DFT results

* InBi4Se7 (P-3m1), +1% isotropic strain within the (0001) plane: GFN1-xTB (tight binding) volume 25.5 Å³ per atom
* ZrSn2PtSe8 (P2/m): r2SCAN+D3(BJ) volume 25.4 Å³ per atom
* CrPt2 (Immm): HSE06 hybrid DFT (remark: not the ground state; doubtful) volume 13.8 Å³ per atom
* WHfS2Se2 (P3m1): r2SCAN+rVV10 volume 21.7 Å³ per atom